Computed values

Mn₂FePb in F-43m, cubic by PBEsol+SOC (remark: not the ground state) => near-Fermi-level density of states (DOS, window half-width ≈ 0.2 eV) 1.339 states/eV per atom, largest single-site spin moment (m_max) 3.392 Bohr magnetons, max. abs. orbital moment on a single atom 0.094 Bohr magnetons
CdSn₂As₂ in R-3m, rhombohedral, +3% shear, axes [11-20] and [1-100] by GGA-PBEsol => near-Fermi-level density of states (DOS, window half-width ≈ 0.2 eV) 0.283 states/eV per atom, strain energy 1.971 meV per atom, shear component of the stress tensor 0.887 GPa
AlB₃N₃P in R3m, rhombohedral by LAK => near-Fermi-level density of states (DOS, window half-width ≈ 0.2 eV) 0.055 states/eV per atom
TiAuAl in P6₃/mmc, hexagonal by LDA => near-Fermi-level density of states (DOS, window half-width ≈ 0.2 eV) 0.947 states/eV per atom
TiIrRhPt in Pmmm, orthorhombic, +3% axial strain along [100] at fixed cross-section by HSE => near-Fermi-level density of states (DOS, window half-width ≈ 0.2 eV) 0.317 states/eV per atom, avg. Fermi velocity v_F 6.818 10⁵ m/s, strain energy 18.29 meV per atom, uniaxial stress σ (positive in tension) 13.29 GPa
ScLa2Ga3 in P4/mmm by GGA-PBEsol => near-Fermi-level density of states (DOS, window half-width ≈ 0.2 eV) 0.606 states/eV per atom, Voigt–Reuss–Hill shear modulus 32.18 GPa, Young's modulus (Voigt–Reuss–Hill average) 82.95 GPa, stiffness matrix element C11 83.03 GPa, stiffness matrix element C12 56.35 GPa, stiffness matrix element C13 52.69 GPa
SrMgZnGa₂ in I-4m2, tetragonal by rev-vdW-DF2 => near-Fermi-level density of states (DOS, window half-width ≈ 0.2 eV) 0.430 states/eV per atom
Fe3Cu4Ga in P4/mmm, on the lattice of Fe3Co4Ga by r²SCAN => near-Fermi-level density of states (DOS, window half-width ≈ 0.2 eV) 0.568 states/eV per atom, spin polarisation near the Fermi level -51.80 %, largest single-site spin moment (m_max) 2.986 Bohr magnetons
TiWCAs in P6₃mc, hexagonal by r2SCAN+SOC => near-Fermi-level density of states (DOS, window half-width ≈ 0.2 eV) 0.402 states/eV per atom
CSi₇ in R3m, rhombohedral by HSE => near-Fermi-level density of states (DOS, window half-width ≈ 0.2 eV) 0.018 states/eV per atom
delta-WN in P-6m2 by HISS => near-Fermi-level density of states (DOS, window half-width ≈ 0.2 eV) 0.419 states/eV per atom, avg. Fermi velocity v_F 8.606 10⁵ m/s
Heusler MnCo₂Sn, uniaxially strained by +3% along [110] by GGA-PBEsol => near-Fermi-level density of states (DOS, window half-width ≈ 0.2 eV) 0.344 states/eV per atom, avg. Fermi velocity v_F 5.160 10⁵ m/s, spin polarisation near the Fermi level 78.84 %, largest single-site spin moment (m_max) 3.158 Bohr magnetons, strain energy 8.073 meV per atom, uniaxial stress σ (positive in tension) 6.854 GPa; vs measured: unstrained MnCo2Sn (L2_1, Fm-3m): ordered moment 3.6 μB (for Mn)